Calculations on tetragonal rubidium indium diselenide (RbInSe$_{2}$) (I4/mcm) (gap: HSE06, wavelength: 589, thickness: 500) with r2SCAN+rVV10 yield a theoretical Kane energy E$_{P}$ of the lowest direct interband transition of 4.55 eV.
With r2SCAN, we obtain for goethite (iron oxyhydroxide) (gap: HSE06, wavelength: 589, thickness: 500) a theoretical Kane energy E$_{P}$ of the lowest direct interband transition of 0.00 eV.
With r2SCAN, we obtain for triclinic Cs$_{2}$Cd$_{3}$Nb$_{2}$S$_{9}$ (P1) (gap: G0W0, wavelength: 589, thickness: 500) a theoretical Kane energy E$_{P}$ of the lowest direct interband transition of 0.14 eV.
Calculations on rhombohedral MnTi(BO$_{3}$)$_{2}$ (R-3) (gap: HSE06, wavelength: 589, thickness: 500) with r2SCAN+U yield a theoretical Kane energy E$_{P}$ of the lowest direct interband transition of 0.07 eV.
Calculations on triclinic Ga$_{5}$Al(BO$_{3}$)$_{6}$ (P-1) (gap: G0W0, wavelength: 265, thickness: 500) with r2SCAN yield a theoretical Kane energy E$_{P}$ of the lowest direct interband transition of 2.64 eV.
With r2SCAN, we obtain for trigonal ZnPdTeO$_{6}$ (P312) (gap: HSE06, wavelength: 589, thickness: 500) a theoretical Kane energy E$_{P}$ of the lowest direct interband transition of 0.01 eV.
Calculations on trigonal lanthanum(III) selenide (La$_{2}$Se$_{3}$) (P-3m1) (gap: HSE06, wavelength: 589, thickness: 500) with r2SCAN yield a theoretical Kane energy E$_{P}$ of the lowest direct interband transition of 1.80 eV.
With r2SCAN+rVV10, we obtain for monoclinic Sr$_{3}$Ga$_{2}$P$_{4}$ (C2/c) (gap: HSE06, wavelength: 589, thickness: 500) a theoretical Kane energy E$_{P}$ of the lowest direct interband transition of 0.27 eV.
With r2SCAN, we obtain for orthorhombic lanthanum rhodate (gap: HSE06, wavelength: 589, thickness: 500) a theoretical Kane energy E$_{P}$ of the lowest direct interband transition of 0.00 eV.
With r2SCAN, we obtain for trigonal TlLu$_{2}$AsSe$_{2}$ (P-3m1) (gap: HSE06, wavelength: 589, thickness: 500) a theoretical Kane energy E$_{P}$ of the lowest direct interband transition of 1.84 eV.